r2SCAN+rVV10 run on methyl-terminated OSG (SiCOH) with Me/Si ≈ 0.33 (Si30C10O55H30 cell), one NH3 molecule, at one cell's bottleneck, in a ring of 13 Si and 13 O atoms, centred 1.11 Å from the nearest atom of the undisturbed glass, closest contact H to H 2.08 Å, at the transition state (remark: the glass is a bond-switching model; a lower path may be missing; the top is approximate, as no saddle converged) finished: highest harmonic frequency of the guest (host atoms fixed) = 3590 cm-1, 2nd highest harmonic normal-mode frequency of the gas species with the glass network fixed = 3580 cm-1, guest harm. vib. freq. (3rd highest, glass fixed) = 3470 cm-1, 4th highest harmonic vibrational wavenumber of the guest in the rigid glass = 1650 cm-1, 5th highest harmonic vibrational wavenumber of the guest in the rigid glass = 1640 cm-1, 6th highest harmonic vibrational wavenumber of the guest in the rigid glass = 1090 cm-1
r2SCAN+rVV10 run on organosilicate glass (SiCOH) in porous form (methyl:Si = 2:3, cell formula Si27C18O45H54), one HF molecule, one cell's bottleneck site, center-to-nearest-atom distance 2.56 Å in the unperturbed glass, closest contact pair H/H at 1.92 Å, evaluated at the saddle point (remark: the glass is a bond-switching model; a lower path may be missing) finished: highest harmonic frequency of the guest (host atoms fixed) = 3960 cm-1, 2nd highest harmonic normal-mode frequency of the gas species with the glass network fixed = 300 cm-1, guest harm. vib. freq. (3rd highest, glass fixed) = 250 cm-1, 4th highest harmonic vibrational wavenumber of the guest in the rigid glass = 80 cm-1, 5th highest harmonic vibrational wavenumber of the guest in the rigid glass = 60 cm-1